## amorphous InGaZnO₄, O atom (bonded to 1 In, 1 Ga and 1 Zn at 1.81 to 2.08 Å), undefected host, quenched structure no. 6
LAK on r²SCAN geometries results
remark: such values missed their lab check; a learned potential made the glass
quadrupole coupling C_Q of ¹⁷O: -2.99 MHz

## low quartz (silica), Ge-for-Si substitution neighboring a N-for-O substitution, q = -1
r²SCAN results
remark: such values missed their lab check
initial-state O 1s binding-energy shift from the perfect crystal (one atom 3.2 Å from the defect's centre): -0.85 eV
initial-state O 1s binding-energy shift from the perfect crystal (one atom 3.3 Å from the defect's centre): -1.27 eV
initial-state O 1s binding-energy shift from the perfect crystal (one atom 3.4 Å from the defect's centre): -1.28 eV
initial-state Si 2p binding-energy shift from the perfect crystal (one atom 3.5 Å from the defect's centre): -0.97 eV
initial-state Si 2p binding-energy shift from the perfect crystal (one atom 3.6 Å from the defect's centre): -0.95 eV
initial-state O 1s binding-energy shift from the perfect crystal (one atom 3.7 Å from the defect's centre): -0.87 eV

## Ru (ruthenium) (P6₃/mmc), randomly placed interstitial B atoms, concentration of 3.1 per 100 host sites
r²SCAN on PBEsol geometries results
density of states at the Fermi level: 0.80 states/(eV atom)

## uncovered (110) face of molybdenum, C atom (bonded to H, 2 C and Ru; one of 5 alike) of intact adsorbed RuCpEt(CO)2, θ = 0.89 nm⁻²
r²SCAN+rVV10 results
bond length C-H: 1.08 Å
shortest bond length C-C: 1.42 Å
longest bond length C-C: 1.43 Å
bond length C-Ru: 2.25 Å
height above the adsorbate-free surface's top heavy atom: 3.5 Å